Calculated properties

| compound | method | valence offset (film less substrate) [eV] | conduction offset (film less substrate) [eV] |
|---|---|---|---|
| half-Heusler TaRuSb(100)/tetragonal Ba2ZrO4(001) stack, fit 2 | r2SCAN+rVV10 with HSE06 band edges | 2.15 | -1.21 |